DD-PBE0 on HSE06 geometries predicts that a defect pair of a Mg substitutional on Hf and a Sn substitutional on Hf in monoclinic hafnium oxide (No. 14) (spin-1/2 center with charge -1 and roughly C1 symmetry) (remark: this charge is never the stable one) has a total hafnium spin population of -0.02 electrons, a total magnesium spin population of 0.00 electrons, a total oxygen spin population of 1.03 electrons and a total tin spin population of -0.01 electrons.